crystal  symmetry  case  method  remark  equilibrium activation energy for diffusion by the Rh vacancy mechanism, relative to its most stable site (Rh-rich limit) [eV]  Q (V_Rh mechanism, equilibrium, Si-rich, from the most stable site) [eV]
RhSi  Pnma, #62  dissolved Nb, rich limits from the elemental reference phases or the onset of spontaneous vacancy formation, neglecting secondary compound phases  PBEsol on r2SCAN geometries  the same calculation in r2SCAN missed its lab check; may not be converged with the cell's size; this route is in doubt  6.39  3.53